Cu2HgSiSe3S [Cm]
functional: r²SCAN
44 component of the elastic stiffness tensor in Voigt notation: 35.3 GPa
55 component of the elastic stiffness tensor in Voigt notation: 35.9 GPa
66 component of the elastic stiffness tensor in Voigt notation: 17.3 GPa
15 component of the elastic stiffness tensor in Voigt notation: -0.4 GPa
25 component of the elastic stiffness tensor in Voigt notation: -0.5 GPa
35 component of the elastic stiffness tensor in Voigt notation: -1.6 GPa

ZnNi₅Sc₄ [P4/mmm, tetragonal]
functional: r²SCAN
plasma frequency: 5.05 eV
rms Fermi velocity ⟨v_F²⟩^(1/2): 5.11 ×10⁵ m/s
ρ0λ product: 10.2 ×10⁻¹⁶ Ω m²
minimum plasma frequency: 4.28 eV
largest principal value of ωp: 5.40 eV
product of resistivity and electron mean free path along the most favourable axis: 9.33 ×10⁻¹⁶ Ω m²

CrNiSe₂ [P2₁/c, monoclinic]
functional: r²SCAN+rVV10
magnetic moment per atom: 0.00 μ_B/atom

LaPd3B [P4mm]
functional: r²SCAN
plasma frequency: 3.44 eV
rms Fermi velocity ⟨v_F²⟩^(1/2): 6.37 ×10⁵ m/s
ρ0λ product: 30.5 ×10⁻¹⁶ Ω m²
minimum plasma frequency: 3.10 eV
largest principal value of ωp: 3.60 eV
product of resistivity and electron mean free path along the most favourable axis: 27.8 ×10⁻¹⁶ Ω m²